Calculated properties

CoGaMn$_2$ (F$\bar{4}$3m, no. 216), Li dopant on a Ga site, substitution level 1/8 | r2SCAN | N(E) within ~0.4 eV of E$_F$ 0.574 states/eV per atom | spin polarization ratio near the Fermi energy -13.05 % | total spin magnetic moment of the cell 62.22 μB | maximum local spin moment 3.641 μB
Na2ThF6 (P321), (10-10) surface, 10.4 Å film | HISS | theoretical minimum vertical band gap 9.637 eV
MoNb$_3$W$_2$ (P4mm, no. 99), (110) surface plane, film 6.8 angstroms in thickness | PBEsol | work function φ 4.7 eV
AgCl (R3m, no. 160), (11$\bar{2}$0) surface plane, film 10.4 angstroms in thickness | HSE06 | theoretical bandgap 2.8 eV [experiment: bulk AgCl (Fm-3m): band gap 3.25 eV (0 K, indirect)]
Ag$_8$Sb (I4/mmm, no. 139), (100) surface plane, film 8.7 angstroms in thickness | r2SCAN (remark: doubtful) | work function φ 4.2 eV
SrLaAg2Ge2 (P-3m1) | r2SCAN | V/N 25 Å3/atom
ordered ZrSi$_{0.25}$Ge$_{1.75}$ (Cm, no. 8) | SevenNet-l3i5 (machine-learned potential) | bulk modulus B 109 GPa
LiN$_3$ (R$\bar{3}$m, no. 166), (11$\bar{2}$0) surface plane, film 8.1 angstroms in thickness | r2SCAN | surface energy 0.2 J m-2